DFT results

tetragonal intermetallic CoCu3Al2 (P4mm, tetragonal) by MACE-MPA-0 (machine-learned potential) -> lowest zone-center optical phonon frequency (negative if imaginary) 116.6 cm⁻¹
orthorhombic yttrium indium sulfide (Y3InS6) (Cmc2_1, orthorhombic) by PET-MAD-S 1.6 (machine-learned potential) -> lowest zone-center optical phonon frequency (negative if imaginary) 62.41 cm⁻¹
orthorhombic GaSc2B2P4N (Imm2, orthorhombic) by PET-MAD-S 1.6 (machine-learned potential) -> lowest zone-center optical phonon frequency (negative if imaginary) 62.33 cm⁻¹
cubic intermetallic PtCu3Al4 (Im-3m, cubic) by MACE-MPA-0 (machine-learned potential) -> lowest zone-center optical phonon frequency (negative if imaginary) -40.74 cm⁻¹
monoclinic intermetallic Pd2PtSn4 (C2/m, monoclinic) by MACE-MPA-0 (machine-learned potential) -> lowest zone-center optical phonon frequency (negative if imaginary) 51.40 cm⁻¹
cubic Ca6NAsBi2 (Fm-3m, cubic) by MACE-MPA-0 (machine-learned potential) -> lowest zone-center optical phonon frequency (negative if imaginary) -45.66 cm⁻¹
CoPt2Ni9 (P4/mmm) by EAM (force field) -> lowest zone-center optical phonon frequency (negative if imaginary) 79.19 cm⁻¹
tetragonal intermetallic Co4Pt5Cd (P4/mmm, tetragonal) by PET-OMat-S (machine-learned potential) -> lowest zone-center optical phonon frequency (negative if imaginary) 35.80 cm⁻¹
Sc4C (Cmce) by SevenNet-0 (machine-learned potential) -> lowest zone-center optical phonon frequency (negative if imaginary) 31.90 cm⁻¹
tetragonal intermetallic ZrPd8 (I4/mmm, tetragonal) by DFT-PBEsol -> lowest zone-center optical phonon frequency (negative if imaginary) 127.2 cm⁻¹
rhombohedral Se7O6F30 (R-3, rhombohedral) by rVV10 -> lowest zone-center optical phonon frequency (negative if imaginary) 35.85 cm⁻¹
rhombohedral strontium lanthanum niobium oxide (SrLa2NbO6) (R-3, rhombohedral) by SevenNet-l3i5 (machine-learned potential) -> lowest zone-center optical phonon frequency (negative if imaginary) 89.48 cm⁻¹